First-principles data

Q: What does DFT (r2SCAN) give for an O atom (neighbours Ga at 1.85 Å (which has 4 O), Zn at 1.87 Å (3 O), Zn at 1.95 Å (4 O); 3.82 Å from the defect) at an O vacancy holding one H (charge +1; as H on metal; the missing O was bonded to 2 In and 1 Zn; nearest metals In at 2.0 Å, In at 2.2 Å, Zn at 2.6 Å, Ga at 3.4 Å and Ga at 3.6 Å) in amorphous InGaZnO4 (remark: not checked against measurements; a learned potential made the glass; includes a lasting rearrangement of the glass; without the cell's charged background, about 0.2 eV higher per unit of positive charge; with the core hole its sign may differ)?
A: The initial-state O 1s binding-energy shift (relative to its element's mean in the defect-free film) is 0.53 eV and the initial-state O 1s binding-energy shift (relative to the same atom without the defect) is 0.29 eV.